{"compound": "Bi6Br2LaSr7", "space_group": "Fm-3m, no. 225", "method": "r²SCAN+rVV10, for the best-conducting or the mean polarisation", "energy of the lowest plasmon for the best-conducting or the mean polarisation [eV]": 1.43}
{"compound": "Li4Bi3", "space_group": "P4/mmm", "method": "r²SCAN, for the best-conducting or the mean polarisation", "remark": "above a zero of ε1 at 2.88 eV that is too damped to count", "energy of the lowest plasmon for the best-conducting or the mean polarisation [eV]": 12.75}
{"compound": "BaSi4Sr", "space_group": "P-3m1, no. 164", "method": "r²SCAN, for the best-conducting or the mean polarisation", "remark": "above a zero of ε1 at 0.78 eV that is too damped to count", "energy of the lowest plasmon for the best-conducting or the mean polarisation [eV]": 12.35}
{"compound": "TaCoZn2", "space_group": "Fm-3m", "method": "r²SCAN, for the best-conducting or the mean polarisation", "remark": "above a zero of ε1 at 0.72 eV that is too damped to count", "energy of the lowest plasmon for the best-conducting or the mean polarisation [eV]": 16.78}